## solid Ag(C10H10F7O2)(PEt3) (C10H10F7O2 has SMILES CC(C)(C)C(=O)C=C([O-])C(F)(F)C(F)(F)C(F)(F)F), molecular crystal, space group Pbcn, 8 formula units per primitive cell
rev-vdW-DF2 results
remark: this method missed its lab check on differences between like compounds; probably too high, as the crystal has no thermal expansion or disorder; a very soft mode may overstate the entropy and pressure
entropy of sublimation at 298 K and 1 bar: 274 J/(mol K)

## sublimation 1/2 Cu2(C11H23N2O)2(s) → CuC11H23N2O(g) (C11H23N2O has SMILES CC(C)N=C([N-]C(C)C)OC(C)(C)C), Pbca molecular crystal, 4 f.u. per primitive cell
rev-vdW-DF2 results
remark: this method missed its lab check on differences between like compounds; probably too high, as the crystal has no thermal expansion or disorder
entropy of sublimation at 298 K and 1 bar: 262 J/(mol K)

## sublimation 1/2 In2(C7H17N2O)2(Me)4(s) → InC9H23N2O(g) (C7H17N2O has SMILES CN(C)CC([O-])CN(C)C), molecular crystal, space group P-1, 1 formula unit per primitive cell, an ordered model of a disordered crystal
rev-vdW-DF2 results
remark: this method missed its lab check on differences between like compounds; probably too high, as the crystal has no thermal expansion or disorder; a very soft mode may overstate the entropy and pressure
entropy of sublimation at 298 K and 1 bar: 242 J/(mol K)

## volatilization of 2 formula units of crystalline ZnCl2 as one Zn2Cl4 molecule, framework structure, space group P21/c, 12 formula units per primitive cell
rev-vdW-DF2 results
remark: this method missed its lab check on differences between like compounds; probably too high, as the crystal has no thermal expansion or disorder
entropy of sublimation at 298 K and 1 bar: 215 J/(mol K)